CH$_3$CH adsorbate on Ir(100); optB88-vdW//rev-vdW-DF2 (remark: the same calculation in rev-vdW-DF2 missed its lab check); formation energy (against CH4(g) and H2(g)) 0.79 eV
cyclo[C(CHO)CHCHCHCH] surface species on rhodium (100); r2SCAN+rVV10//rev-vdW-DF2 (remark: the same calculation in rev-vdW-DF2 missed its lab check); formation energy (against H2O(g), CH4(g) and H2(g)) 5.19 eV